[DFT (r2SCAN)] SiP2O7 in P6_3/m, ε_biax = -1.5% in the (0001) plane: theoretical energy band gap = 6.92 eV